Crystal & Symmetry & Case & Functional & Remark & Result & observed \\
\hline
Si3O6I & C2/m & gap: G0W0, wavelength: 589, thickness: 500 & r²SCAN with independent particles and G0W0's gap, at 589 nm & - & refractive index at 589 nm, if that lies below the direct gap 1.48; birefringence at 589 nm, if that lies below the direct gap 0.096 & - \\
rocksalt cadmium sulfide & Fm-3m & - & HSE06 & - & theoretical least direct gap 2.77 eV; theoretical band gap with spin-orbit coupling 1.23 eV; density 5.92 g/cm³; energy above competing phases 136 meV/atom & CdS (greenockite, P63mc): band gap = 2.4 eV; CdS (phase not stated): density = 4.82 g/cm³ (single crystal, hexagonal, class 6mm); CdS (wurtzite, P63mc): band gap = 2.45 eV (direct) \\
TaSc4N5 & I4/m & - & r2SCAN & - & contrast of the reflectance between polarisations at 555 nm 6 points & - \\
Pt3Cs4S5 & R-3 & - & r2SCAN & - & shear modulus 7 GPa; Young's modulus 18 GPa & - \\
Ga8Ge2As8H9Cl8F & P3m1 & - & r²SCAN with independent particles and HSE06's gap, where absorption reaches 1 per μm & 0.44 eV above the gap & photon energy at which absorption reaches 1 per μm 1.68 eV & - \\
Ni5Mg6O12 & P31 & - & r²SCAN+U & - & bulk modulus 171 GPa & - \\
Y2O2Te (yttrium oxytelluride) & I4/mmm & - & DD-r²SCANH with spin-orbit coupling & - & excess of the least direct gap over the band gap by DD-r2SCANH 1.15 eV & - \\
KLi2Ba4Fe2H15 & P-3m1 & - & r2SCAN & - & density 4.08 g/cm³; energy above competing phases 51 meV/atom; cohesive energy 2.82 eV/atom & - \\
WTiSr2O6 & Fm-3m & - & r2SCAN & - & net magnetic moment 0.00 μB per atom & - \\
Nb3ZrO6(10-11) surface & P6322 & - & r2SCAN & - & surface energy 1.52 J/m² & - \\
Rb3KSr3BiC4O12SF3 & Pmm2 & - & rev-vdW-DF2 & - & formation energy -2.23 eV per atom & - \\
LiCu2VSe4 & P-42m & - & DD-RSH-CAM with spin-orbit coupling & - & theoretical excess of the least direct gap over the band gap by DD-RSH-CAM 0.11 eV & - \\
PdFe3 & Fm-3m & - & phonons alone in PBEsol, with the spins held in order, at 300 K & - & phonon-limited resistivity at 300 K 4.18 μΩ cm; phonon-limited mean free path of electrons at 300 K 48.1 nm & - \\
MgS (magnesium sulfide) & P63/mmc & - & r²SCAN+rVV10 & - & lattice thermal conductivity along a at 300 K by the Boltzmann equation in r2SCAN 13.96 W/(m K); lattice thermal conductivity along b at 300 K by the Boltzmann equation in r2SCAN 13.96 W/(m K); lattice thermal conductivity along c at 300 K by the Boltzmann equation in r2SCAN 28.54 W/(m K); free path beyond which half of the heat is carried at 300 K by the Boltzmann equation in r2SCAN 47.9 nm; mean lattice thermal conductivity with one isotope of each element at 300 K by the Boltzmann equation in r2SCAN 19.24 W/(m K); share of the heat-carrying phonons' scattering that is by four-phonon collisions at 300 K by the Boltzmann equation in r2SCAN 12.4 % & - \\
NiCoFe2 & Fm-3m & - & r2SCAN & - & net magnetic moment 2.21 μB per atom & - \\
Sn4GaInK2 & Cc & temperature: 900, bands: hse06, carriers: electrons, doping: 19 & strained cells' levels (r²SCAN, without spin-orbit coupling) & - & electrons' deformation potential 2.5 eV & - \\
In2S3 (indium sulfide) & R3m & temperature: 300, bands: hse06, carriers: electrons, doping: 19 & phonons at Γ and the response to a field (r²SCAN) & - & static permittivity, as AMSET was given it 10.7; polar phonon's effective energy 35 meV & - \\
ScAgTe2 & C2/m & - & HSE06 & - & formation energy -0.98 eV per atom & - \\
Bi12LaSr15Br4 & C2221 & - & r²SCAN+rVV10 & the magnetic order is undecided & net magnetic moment 0.03 μB per atom & - \\
YSb3Se6 & Pm & - & r2SCAN & - & volume 29.4 Å³ per atom & - \\
Cu3LaPb2O7 & Pmmm & - & r2SCAN & - & formation energy -1.36 eV per atom & - \\
Be2HgTe3 & Fdd2 & - & r2SCAN & - & net magnetic moment 0.00 μB per atom & - \\
α-titanium silicon carbide(0001) surface & - & - & r2SCAN & - & surface energy 2.77 J/m² & - \\
BeB2S4 & I-4 & - & r2SCAN & without LO-TO splitting & highest zone-center phonon frequency 707 cm⁻¹ & - \\